Computed values

Q: What does r²SCAN+rVV10 give for Si2TeS [P1]?
A: The shear modulus of elasticity is 18 GPa and the modulus of elasticity in tension is 44 GPa.

Q: What does r2SCAN give for ScGeTe3 [R-3]?
A: The calculated minimum direct band gap is 1.24 eV.

Task: estimate the r²SCAN+rVV10 result for K₁₁Bi₅O₁₂ [#8].
Answer: calculated energy band gap 0.77 eV

Q: What does r2SCAN give for KNa₂Pb₃Mg₃In₃Se₁₂ [#23]?
A: The enthalpy of formation is -0.97 eV per atom.

Task: estimate the r2SCAN result for Na₃BaNiBi₅ [#129].
Answer: energy width ΔE of the transparent range above the lowest plasmon resonance 0.00 eV, hyperbolic window width ΔE 1.61 eV, chroma 6, CIE 1976 lightness (L*) 83, a* (redness/greenness) 2 and color coordinate b* 6

Q: What does PBEsol give for NaCaHgAlS₄ [#7]?
A: The crystal density is 3.97 g/cm^3 and the energy above the convex hull of competing phases is 82 meV atom⁻¹.

Task: estimate the an independent-particle absorption spectrum (r²SCAN+rVV10, shifted to HSE06's gap) result for ordered Rb₀.₅K₀.₅Te [#189].
Answer: calculated absorption onset relative to the band gap 1.91 eV, birefringence value (Δn) at λ = 589 nm 1.156 and n at 589 nm 2.37

Task: estimate the DD-RSH-CAM with spin-orbit coupling result for BaAu2SnTe4 [C2221].
Answer: calculated energy band gap 1.13 eV